DFT (r2SCAN) gives Ti2ZrNi4Sb4 in I-42m an E<sub>form</sub> of -0.7 eV atom⁻¹.

MS2 predicts that C3 Mo1 Zr2 in #156 (remark: doubtful: it includes the strain energy of another functional's geometry) has an E<sub>form</sub> of 0.0 eV atom⁻¹.

DFT (PBEsol) gives Cs3KGaI5 in P1 an E<sub>form</sub> of -1.4 eV atom⁻¹.

optB88-vdW gives Heusler HfCu<sub>2</sub>Al an E<sub>form</sub> of -0.3 eV atom⁻¹.

BEEF-vdW gives Au1 Cu2 La3 Mg3 Zn3 in #44 an E<sub>form</sub> of -0.4 eV atom⁻¹.

RPA@r²SCAN predicts that KCl2F in P4/mmm has an E<sub>form</sub> of -1.5 eV atom⁻¹.

PET-OMat-S (machine-learned potential) predicts that Ge1 Ir1 La1 in #187 has an E<sub>form</sub> of -0.8 eV atom⁻¹.

DFT (PBEsol) predicts that Cu1 P1 Zr2 in #38 has an E<sub>form</sub> of -0.9 eV atom⁻¹.

DFT (r2SCAN) predicts that HfTaIr4Zn2 in P4/mmm has an E<sub>form</sub> of -0.7 eV atom⁻¹.

MACE-MPA-0 (machine-learned potential) gives ScRu3C in Pm-3m an E<sub>form</sub> of -0.3 eV atom⁻¹.

DFT (PBEsol) predicts that Zr2Ni2GeSi in P4mm has an E<sub>form</sub> of -0.9 eV atom⁻¹.

DFT-LDA predicts that Al2 Lu1 Mg1 Pt2 in #164 has an E<sub>form</sub> of -1.0 eV atom⁻¹.

r²SCAN+D3(BJ)-ATM predicts that Ba3 Ge2 S8 Sr1 in #6 (remark: doubtful: it includes the strain energy of another functional's geometry) has an E<sub>form</sub> of -1.8 eV atom⁻¹.

DFT-LDA gives Al1 V5 in #65 an E<sub>form</sub> of -0.1 eV atom⁻¹.

rVV10 gives Ga4TeSeS2 in Cm an E<sub>form</sub> of -0.6 eV atom⁻¹.

revTPSS predicts that CaOF in C2/m (remark: doubtful: it includes the strain energy of another functional's geometry) has an E<sub>form</sub> of -3.0 eV atom⁻¹.

hybrid DFT (HSE06) gives BaPdLiIn in R3m an E<sub>form</sub> of -0.5 eV atom⁻¹.

DFT (r2SCAN) predicts that Bi1 Cs1 F6 K2 in #146 has an E<sub>form</sub> of -2.8 eV atom⁻¹.

hybrid DFT (HSE06) gives RhNiAl2 in P4/mmm (remark: doubtful: it includes the strain energy of another functional's geometry) an E<sub>form</sub> of -1.0 eV atom⁻¹.

r²SCAN+D3(BJ) gives CaH2S2 in P-3m1 an E<sub>form</sub> of -1.1 eV atom⁻¹.

SevenNet-0 (machine-learned potential) gives Co4 Gd1 Mn1 in #216 (remark: not the ground state) an E<sub>form</sub> of 0.0 eV atom⁻¹.

GAM predicts that scheelite-type scandium vanadate has an E<sub>form</sub> of -2.4 eV atom⁻¹.

PET-OMAD-S (machine-learned potential) gives MoPt in P4/nmm an E<sub>form</sub> of -0.2 eV atom⁻¹.

DFT (PBEsol) predicts that Ag3 Au1 Cu2 Sn2 in #38 has an E<sub>form</sub> of 0.0 eV atom⁻¹.